Computed values

| Formula | Space group | Method | Result |
|---|---|---|---|
| Ca2Mn(BO3)2 | C2/m | r2SCAN+U shifted to the HSE06 gap | refractive index at 589 nm (at 9° from c) 1.75; refractive index at 589 nm (along b) 1.80; refractive index at 589 nm (nearly perpendicular to the bc plane) 1.82 |
| ordered Ba$_{0.5}$Sr$_{0.5}$AuGa | P$\bar{3}$m1, trigonal | r2SCAN | permittivity at 633 nm (ε1) -7.9; permittivity at 633 nm (ε2) 11 |
| SrAgSb | P6$_3$/mmc, hexagonal | r2SCAN+rVV10 | electron mass (in the ab plane) 0.20 m_e; electron mass (along c) 1.1 m_e |
| TiCrAs2 | P-3m1 | r2SCAN | plasma frequency 1.80 eV; rms Fermi velocity 2.45 ×10⁵ m/s; resistivity times mean free path 40.5 ×10⁻¹⁶ Ω m²; lowest plasma frequency 1.75 eV; highest plasma frequency 1.89 eV; resistivity times mean free path along best axis 35.0 ×10⁻¹⁶ Ω m² |
| SrIr$_2$Al$_2$ | I4/mmm, tetragonal | r2SCAN | energy of formation -0.75 eV/atom |
| Fe$_3$Ni$_3$Al$_2$ | Pmmm, orthorhombic | r2SCAN | nearest neighbours (Ni–Al) 2.45 Å; nearest neighbours (Fe–Fe) 2.46 Å; nearest neighbours (Fe–Ni) 2.47 Å |
| La$_3$CoSi$_3$ | P$\bar{1}$, triclinic | r2SCAN | states at the Fermi level per eV per atom of its element (La 5d) 0.55; states at the Fermi level per eV per atom of its element (La 4f) 0.067; states at the Fermi level per eV per atom of its element (Co 3d) 0.76; states at the Fermi level per eV per atom of its element (Si 3p) 0.22 |
| Ca$_4$GaSi$_3$ | Pmm2, orthorhombic | r2SCAN | colour CIELAB (L*) 70; colour CIELAB (a*) -1; colour CIELAB (b*) -5; colour CIELAB (C*) 5 |
| BaW$_2$O$_4$(PO$_4$)$_2$ | P2$_1$/c, monoclinic | r2SCAN | r2SCAN gap without the coupling 4.17 eV |
| HgAl2O4 | I-4 | r2SCAN | electron density of states mass 0.39 m_e; effective density of conduction states at 300 K 6.1e+18 per cm³; hole mass 3.6 m_e; hole density of states mass 12 m_e; effective density of valence states at 300 K 1e+21 per cm³; distance to the next valence band 0.33 eV |
| Tl$_2$Pu$_2$Br$_7$ | Cmmm, orthorhombic | r2SCAN+rVV10 | volume 34.2 Å³/atom |
| SrRh$_2$B$_2$N | I4/mmm, tetragonal | r2SCAN | reflectance (450 nm) 46 %; reflectance (550 nm) 44 %; reflectance (633 nm) 48 %; reflectance (650 nm) 50 % |
| MgSeO$_3$·2H$_2$O | P2$_1$/c, monoclinic | r2SCAN | mean Bader basin volume (Mg) 4.7 Å³; mean Bader basin volume (H) 1.8 Å³; mean Bader basin volume (Se) 15.1 Å³; mean Bader basin volume (O) 15.9 Å³ |
| Ba$_2$YFeO$_5$ | P2$_1$/c, monoclinic | HSE06 | calculated least direct gap 4.39 eV |
| Pd$_2$PtGa | P4/mbm, tetragonal | r2SCAN | reflectance (450 nm) 58 %; reflectance (550 nm) 60 %; reflectance (633 nm) 60 %; reflectance (650 nm) 60 % |
| Mg3Ti2VN6 | P-1 | r2SCAN | mean electron mass 2.30 m_e |